Q: What does hybrid DFT (HSE06) give for SrAlSi in P-6m2 (r2SCAN structure)?
A: The ρλ along the a axis at constant λ is 17.6 ×10⁻¹⁶ Ω m², the ρλ along the c axis at constant λ is 26.9 ×10⁻¹⁶ Ω m² and the ρλ (constant λ, from direction-averaged σ) is 19.9 ×10⁻¹⁶ Ω m².

Q: What does DFT (r2SCAN) give for the (V_O–V_Si) defect complex in zircon (ZrSiO₄) (charge -2, atom: Zr with 7 O at 1.97 to 2.31 Å, 2.4 Å from the defect)?
A: The QTAIM atomic charge of Zr in the ground state is 2.68 e and the Δq_Bader(Zr) relative to the pristine bulk is -0.07 e.

Task: estimate the PBEsol on HSE06 geometries result for N on Si's site next to a vacancy of Si in diamond cubic Si in Fd-3m (charge 0, spin 1/2, about Cs symmetry, nucleus: Si with 4 Si at 2.34 to 2.38 Å, 5.9 Å from the atom with the most spin, mean of 2 alike) (remark: the isotropic part lacks core polarization).
Answer: isotropic part of the ²⁹Si hyperfine tensor -17.4 MHz and ²⁹Si anisotropic HFCC A_aniso (A∥ = A_iso + 2A_aniso) -3.76 MHz

Q: What does ωB97M-V//ωB97X-D3(BJ) give for the gas-phase insertion reaction of SiF₂ with ZrCl₄ giving Zr(SiClF₂)Cl₃ (remark: this method missed its lab check on transition metals' reaction enthalpies; the bond is only partly broken in the product)?
A: The enthalpy change from reactants to products at 298 K is -19.0 kJ/mol, the Gibbs free energy of reaction at 100 °C and 1 bar is 38.2 kJ/mol, the Gibbs free energy of reaction at 200 °C and 1 bar is 54.1 kJ/mol, the Gibbs free energy of reaction at 300 °C and 1 bar is 70.0 kJ/mol and the Gibbs free energy of reaction at 400 °C and 1 bar is 85.8 kJ/mol.

Task: estimate the DFT (r2SCAN) result for Y5Si3 in P63/mcm.
Answer: a-axis length 8.455 Å and lattice constant c 6.400 Å
Experimentally, it has a = 8.42 Å.

Q: What does DFT (r2SCAN) give for an In atom (bonded to 5 O; to 6 O without the defect; 2.22 Å from the defect) at an O vacancy (charge +2; the missing O was bonded to 2 In and 1 Ga; nearest metals In at 2.2 Å, Ga at 2.5 Å, In at 2.5 Å, Zn at 3.4 Å and In at 3.9 Å) in amorphous multicomponent oxide with In, Ga and Zn cations in a mole ratio of 1:1:2 (remark: such values missed their lab check, which had only other elements; a learned potential made the glass; includes a lasting rearrangement of the glass)?
A: The indium-115 quadrupolar coupling C_Q is 189 MHz and the EFG tensor asymmetry is 0.29.

Task: estimate the r2SCAN on r2SCAN+rVV10 geometries result for a Cl atom (in ClMoO2; bonded to Mo) of the adsorbed product of the step MoO2Cl2 → MoO2Cl* + Cl* on bare AlN(10-10) (coverage 1.08 per nm²) (remark: the product may have lower forms).
Answer: Q_Bader of Cl (ground state) -0.51 e, q_Bader(Cl) with the core hole (hole charge included) 0.11 e and number of electrons gained by the adsorbate on core-hole formation from Bader analysis, which overestimates the charge transfer 0.30

Task: estimate the scalar-relativistic Hartree-Fock result for an isolated neutral Nb–Au atom pair (lowest electronic state found, relative to the separate atoms) (remark: not checked against measurements).
Answer: interaction energy ΔE_int at 0.35 Å 10860.7 eV, interaction energy ΔE_int at 0.4 Å 7468.7 eV, interaction energy ΔE_int at 0.45 Å 5214.0 eV, interaction energy ΔE_int at 0.5 Å 3702.6 eV, interaction energy ΔE_int at 0.6 Å 2015.0 eV and interaction energy ΔE_int at 0.7 Å 1173.9 eV

Task: estimate the CCSD(T)//ωB97X-D3(BJ) result for the gas-phase dissociative electron attachment e⁻ + SbMe2(NCO) → SbMe2 + NCO⁻ (remark: not checked against measurements).
Answer: 0 K thermochemical limit for the reaction -0.02 eV

Q: What does DFT (r2SCAN) give for aluminum in place of an tungsten atom in amorphous Ru₄₆W₂₈N₂₆ (mean over sites) (remark: not checked against measurements; a learned potential made the glass; some hops end in hardly any well; only 1 site gave a value; sites were chosen for an easy hop of the host's atom)?
A: The migration barrier into a neighboring W vacancy is 0.31 eV and the vacancy-hop activation energy relative to W self-diffusion (migration barrier difference minus binding energy) is -1.12 eV.

Q: What does scalar-relativistic CCSD(T) give for an isolated neutral V–La atom pair (lowest electronic state found, relative to the separate atoms) (remark: not checked against measurements)?
A: The interaction energy ΔE_int at 0.4 Å is 3867.8 eV, the interaction energy ΔE_int at 0.45 Å is 2784.3 eV, the interaction energy ΔE_int at 0.5 Å is 2001.8 eV, the interaction energy ΔE_int at 0.6 Å is 1077.8 eV, the interaction energy ΔE_int at 0.7 Å is 630.2 eV and the interaction energy ΔE_int at 0.8 Å is 394.1 eV.

Q: What does PBEsol + dilute-defect thermodynamics give for the Ta_Al defect in tantalum trialuminide in I4/mmm, tetragonal (site of multiplicity 2 and symmetry 4/mmm, D022 structure) (remark: not checked against measurements)?
A: The effective formation energy at 300 °C in the stoichiometric crystal is 1.29 eV, the E_f^eff (300 °C, 0.2 at.% excess Al) is 3.02 eV and the E_f^eff (300 °C, 0.2 at.% excess Ta) is 0.00 eV.

Q: What does r2SCAN+rVV10 give for SiH3(NEt2) adsorbed on hydroxylated anatase TiO2(001), with 4.7 terminal OH per nm² (coverage 0.78 per nm², intact) (remark: the real surface's reconstruction is left out; at best metastable, as a reacted form is lower in r2SCAN+rVV10)?
A: The surface deformation energy is 1.50 eV, the adsorbate distortion energy is 2.53 eV, the interaction energy of the strained adsorbate and surface in the distortion/interaction analysis is -4.97 eV and the non-local dispersion part of the adsorption energy is -0.62 eV.

Q: What does ωB97M-V//ωB97X-D3(BJ) give for the dissociative (e,2e) reaction of gas-phase PtF leading to F⁺ and atomic Pt (remark: not checked against measurements; a ground state's spin is unsure)?
A: The 0 K thermochemical limit for the reaction is 21.04 eV.

Q: What does DFT (LDA) give for polar Pca2₁ ZrO₂ containing Al on 6.25% of cation sites together with compensating O-site vacancies on 1.56% of O sites ((001) film at -2% biaxial strain, one quasi-random Zr30Al2O63 cell) (remark: not checked against measurements)?
A: The average clamped static dielectric constant is 25.8, the static dielectric constant normal to the film at fixed strain is 32.0, the ε∞ (mean) is 5.39, the κ along the long axis a (static, fixed strain) is 20.3, the static dielectric constant along b at fixed strain is 25.1 and the κ along the polar axis c (static, fixed strain) is 32.0.

Task: estimate the DFT (r2SCAN) result for an O atom (bonded to 2 In, 1 Ga and 1 Zn; 3.21 Å from the defect) at an O vacancy (charge 0; the missing O was bonded to 2 In, 1 Ga and 1 Zn; nearest metals Zn at 1.5 Å, In at 1.9 Å, Ga at 2.1 Å, In at 3.0 Å and Ga at 3.6 Å) in a-InGaZnO₄ (cooling rate 3 K/ps) (remark: not checked against measurements; a learned potential made the glass; includes a lasting rearrangement of the glass; with the core hole its sign may differ).
Answer: O 1s binding energy shift in the initial-state approximation, relative to the O mean in the pristine film -0.31 eV and initial-state ΔBE(O 1s) vs. the same atom without the defect -0.28 eV

Q: What does ωB97M-V//ωB97X-D3(BJ) give for gaseous MoSCl3⁺ (cation of: trichlorosulfidomolybdenum)?
A: The GS spin multiplicity is 1.

Task: estimate the r2SCAN+rVV10 result for an unsupported (010) nanosheet comprising 6 cationic layers of orthorhombic Pca21-Hf₀.₅Zr₀.₅O₂ (polar axis c, Hf and Zr in alternate planes, bare) (remark: not checked against measurements).
Answer: average bond length of 2-fold coordinated surface O 1.98 Å, mean net Bader charge of surface O coordinated to 2 metal atoms -1.23 e, average bond length of 4-fold coordinated surface O 2.22 Å and mean net Bader charge of surface O coordinated to 4 metal atoms -1.37 e

Q: What does DFT (r2SCAN) give for an extra Mo atom in borosilicate glass with four B to 15 Si (charge +2, mean over cells' lowest sites) (remark: this method missed its lab check; the glass is a bond-switching model)?
A: The d_min(Mo–X), X = any neighbouring atom is 2.17 Å.

Task: estimate the DFT (r2SCAN) result for F-segregated Ir(111)/TiN(001) coincidence interface (most stable site, one solute atom per 1.02 nm², matched at 16:11 surface cells, rotated by 4.3°, TiN strained by 3.6% and 0.3%) (remark: an idealized interface, with no sites tried inside the TiN).
Answer: shortest F-Ti distance from the solute 1.91 Å, shortest F-Ir distance from the solute 2.33 Å, Bader charge of the F solute -0.73 e and F solute Voronoi volume 15.0 Å^3

Q: What does optB88-vdW//rev-vdW-DF2 give for the reaction cyclo[C(CH(CH3)2)CHCH2C(CH3)CHCH]* → cymene* + H* on Ru(10-15) (cymene: p-cymene) (remark: not checked against measurements)?
A: The ΔEr (each adsorbed species calculated separately) is -0.44 eV.

Q: What does LAK + Boltzmann transport with a constant mean free path give for Y₅Ge₃C in P6₃/mcm, hexagonal (r2SCAN structure) (remark: the same calculation in r2SCAN missed its lab check; so anisotropic that a polycrystal's value can lie far from the mean)?
A: The initial slope dρ_H/dB of the ordinary Hall resistivity for B ∥ a at 295 K (negative if electron-like) is 9.39 ×10⁻¹⁰ m³/C, the initial slope dρ_H/dB of the ordinary Hall resistivity at 295 K for B ∥ c (negative if electron-like) is -35.0 ×10⁻¹⁰ m³/C and the ordinary ⟨RH⟩ (295 K, B → 0, orientation average) is -5.42 ×10⁻¹⁰ m³/C.

Task: estimate the DFT (r2SCAN) result for (O₂)_i in a-InZnO (In:Zn = 1:1) (remark: a learned potential made the glass; not checked against measurements, and a related check on crystals missed).
Answer: standard deviation of the (0/-2) charge transition level across sites adjacent to voids 0.31 eV and standard deviation of the (-1/-2) charge transition level across sites adjacent to voids 0.24 eV

Q: What does hybrid DFT (HSE06) give for F on O's site in amorphous In2O3 (at an O site originally bonded to In at 2.12 Å, In at 2.13 Å, In at 2.26 Å, In at 2.36 Å, Fermi level at the conduction band minimum, against ½F2 and ½O2) (remark: a learned potential made the glass; not checked against measurements; one site in one model)?
A: The ΔEf (charge +1) is -1.37 eV and the ΔEf (charge -1) is 2.32 eV.